{"formula": "clean Al(111) single-crystal surface", "case": "ordered monolayer of the phosphonic acid C7H9O3P (R-PO(OH)2 → RPO3H* + ½ H2, R = benzyl), 1-molecule cell, 3.63 molecules/nm²", "xc": "BEEF-vdW on rev-vdW-DF2 geometries", "remark": "not checked against measurements; a thicker slab binds a little more weakly", "reaction energy per molecule relative to the uncoated surface and gas-phase molecules (negative = favorable) [eV]": -2.49}
{"formula": "the aqueous cleavage of the Si-N bond of Si(OSiH3)3-NHSiH3 (a cluster model of silicon oxynitride) by F⁻ with NH4⁺", "case": "3 further explicit waters, etchant at 1 mol/L, its parts already together, associative path", "xc": "ωB97M-V/SMD//B3LYP-D4", "remark": "this method missed its lab check; ωB97M-V's Si-N barriers are far below those from measured etch rates", "Δ‡G at 25 °C (greatest increase from the reactants or any preceding local minimum) [kJ mol⁻¹]": 51.0, "log10 of the pseudo-first-order Eyring rate constant per bond in s⁻¹ at 25 °C and 1 mol/L preassociated etchant": 3.9}
{"formula": "t-Hf0.5Zr0.5O2 (101) slab in vacuum (P42/nmc, 5 cation layers)", "case": "indexed with a = 3.6 Å, b = 3.6 Å, c = 5.2 Å, alternating Hf/Zr layers, coverage of 4 HF per 45 Å² surface cell on each side", "xc": "one-shot HSE06 on r2SCAN+rVV10 orbitals and geometries", "remark": "not checked against measurements; the bare film is only metastable; it may have no barrier to the lower form; only metastable", "energy of adsorption on the initially bare film, per HF (negative when energetically favoured) [eV]": -1.460}
{"formula": "O2 adsorbed on Al/Cu-terminated η2-CuAl(001) (axes b < c < a)", "xc": "detailed balance with unit sticking on rev-vdW-DF2", "remark": "this method missed its lab check on binding energies; some starts fell apart, so it may be short-lived", "common logarithm of the desorption rate coefficient k_des in s⁻¹ at 200 °C": -20.1, "common logarithm of the desorption rate coefficient k_des in s⁻¹ at 300 °C": -13.8, "common logarithm of the desorption rate coefficient k_des in s⁻¹ at 400 °C": -9.3}
{"formula": "O2Zr", "sg": "Pca21", "case": "polar orthorhombic, axes b < c < a, shear on the (110) plane along [001], other stress components relaxed", "xc": "DFT (PBEsol)", "true shear stress τ at γ = 1.4% [GPa]": 1.17, "true shear stress τ at γ = 3.5% [GPa]": 2.88, "true shear stress τ at γ = 5.2% [GPa]": 4.21, "true shear stress τ at γ = 6.1% [GPa]": 4.82, "true shear stress τ at γ = 7% [GPa]": 5.38, "true shear stress τ at γ = 8.8% [GPa]": 6.07}
{"formula": "an N dangling bond (backed by two Ga and one Al) with added F near the interface of Al2O3 on Al0.25Ga0.75N(0001)", "case": "1.3 Å into the Al0.25Ga0.75N from interface 2, the N face, (000-1), of Al0.25Ga0.75N against Al2O3", "xc": "HSE06 hybrid DFT", "remark": "one site in one model; the passivant doesn't stay bonded at the defect; the defect moves or rebonds away from this site", "integrated spin density in charge state -2 [μB]": 0.00, "nearest-neighbor distance of the F atom, to Al, charge state -2 [Å]": 1.890, "IAO charge on the fluorine atom (q = -2) [e]": -0.50}
{"formula": "zinc-blende ZnS(110) with 1 ML of H2S (one per surface Zn), one-third dissociated into SH and H", "case": "band of the S-H stretch of SH bonded to Hf and Zn (2 modes per cell) at the reacting site after the step S-H* + HfCl4 → S-HfCl3* + HCl, cell covering 1.2 square nanometres", "xc": "DFT (PBEsol)", "remark": "not checked against measurements; the product may have lower forms; rough, from few k-points", "integrated IR absorption intensity per cell, summed over both in-plane polarisations [km/mol]": 5.1}
{"formula": "SiO2 on Si(001)", "case": "Si dangling bond (backed by two Si and one O) (charge 0; spin moment 1 μB; 1.3 Å into the Si from the interface; nearest its centre are Si at 0.0 Å, O at 1.6 Å and Si at 2.3 Å) in a stack", "xc": "PBEsol on HSE06 geometries", "remark": "atoms' shifts narrowly missed their lab check; one small model of the interface", "initial-state O 1s binding energy shift due to the defect, for a single atom 3.8 Å from the defect centre [eV]": 0.00, "initial-state Si 2p binding energy shift due to the defect, for a single atom 3.9 Å from the defect centre [eV]": 0.00, "initial-state O 1s binding energy shift due to the defect, for a single atom 3.9 Å from the defect centre [eV]": 0.00, "initial-state O 1s binding energy shift due to the defect, for a single atom 4.1 Å from the defect centre [eV]": 0.03, "defect-induced ΔEB(Si 2p) (initial state, averaged over 3 atoms 4.3 Å from the defect center) [eV]": 0.01}
{"formula": "C/Rh(211) (stepped surface)", "case": "C coverage 1.4 atoms/nm², lowest-energy site", "xc": "rev-vdW-DF2", "remark": "this method missed its lab check on pure metals", "Ead for CH4(g) → C(ad) + 2 H2(g) (Ead < 0 exothermic) [eV]": 0.90}
{"formula": "hydroxylated β-Ga2O3(010), with 5.8 terminal OH and 5.8 bridging OH per nm²", "case": "reaction OH* + H2S → SH* + H2O (surface group's replacement), 1.37 nm² cell", "xc": "r2SCAN+rVV10", "remark": "not checked against measurements", "adsorption energy before reaction (negative if bound) [eV]": -0.62, "energy of reaction between isolated reactants and isolated products [eV]": -0.15, "reaction energy to the adsorbed product state, referenced to the separated reactants, before desorption [eV]": -0.69, "desorption energy of the volatile product [eV]": 0.54}
{"formula": "amorphous SiO2 with 4.1 OH per nm²", "case": "reaction O-H* + O-Cu(acac)* → (O)2Cu* + Hacac (later ligand exchange; following O-H* + Cu(acac)2 → O-Cu(acac)* + Hacac; the grafted Cu is bonded to one O and one OH of the surface), 1.45 nm² cell", "xc": "transition-state theory on ωB97M-V//r2SCAN+rVV10", "remark": "r2SCAN+rVV10 missed its lab check on barriers; may be largely strain; one patch of a glass that a learned potential made; the products lie above the transition state", "log10 k (k in s⁻¹) at 100 °C": 1.4, "log10 k (k in s⁻¹) at 200 °C": 3.6, "log10 k (k in s⁻¹) at 300 °C": 5.1, "log10 k (k in s⁻¹) at 400 °C": 6.1}
{"formula": "bare C54-TiSi2(001)", "case": "Cl atom (bonded to Ti of the surface) of reacted WCl5 (split into Cl4W (on Si and Ti) and Cl (on Ti)), coverage 0.64 per nm²", "xc": "r2SCAN on r2SCAN+rVV10 geometries", "remark": "the thin slab distorts; the surface is metastable, as it has a lower form; other products may be lower", "ground-state Bader charge of Cl [e]": -0.63, "Bader charge on Cl in the core-hole state, including the charge of the hole [e]": -0.01, "increase in the adsorbate's Bader electron population with the core hole (an overestimate of the charge transfer)": 0.45}
{"formula": "amorphous indium-zinc oxide (1:2 In:Zn)", "case": "In atom (with a share of the trapped electrons; neighbours O at 2.13, 2.14 and 2.16 Å; nearest metal Zn at 2.72 Å; 1.57 Å from the defect) at an O vacancy with one H 2.5 Å away (charge -1; as H on metal; the missing O was bonded to 1 In and 3 Zn; the metals nearest to the vacant site are In at 1.6 Å, Zn at 1.8 Å, Zn at 1.8 Å, Zn at 2.1 Å and In at 3.4 Å)", "xc": "LAK on r2SCAN geometries", "remark": "such values missed their lab check, which had only other elements; a learned potential made the glass; it may ionize in a larger cell; metals trap two of the electrons, and in HSE06 such forms are almost never as stable as charge +1", "¹¹⁵In NQCC (C_Q) [MHz]": 166, "electric field gradient asymmetry parameter": 0.82}
{"formula": "rhombohedral Bi2Te3", "sg": "R-3m", "case": "Mo on Bi's site, with the pure elements as reservoirs", "xc": "HSE06 hybrid DFT", "remark": "a hybrid suits this metal reservoir poorly; not checked against measurements", "formation energy (EF = Eg/2) [eV]": 0.58, "energetically most favorable charge state, Fermi level halfway between VBM and CBM [e]": 0.00, "formation energy at the VBM for charge state 0 [eV]": 0.58}
{"formula": "clean GaP(001)-2×4 with mixed dimers", "case": "reaction H2S(g) → SH* + H* (dissociative adsorption; SH goes to the Ga atom and H to the P atom) at the two atoms of one dimer (bare Ga and bare P), calculated in a cell of 2.36 square nanometers", "xc": "r2SCAN+rVV10", "length of the newly formed S–Ga bond in the product [Å]": 2.25, "length of the newly formed H–P bond in the product [Å]": 1.41}
{"formula": "Y/V co-substituted ZrO2 (monoclinic, P21/c) with cation fractions of 3.12% and 3.12%, respectively", "case": "fully relaxed, single Zr30YVO64 SQS", "xc": "r2SCAN meta-GGA", "remark": "not checked against measurements", "energy relative to the polar orthorhombic Pca2_1 phase [meV per formula unit]": -41.0}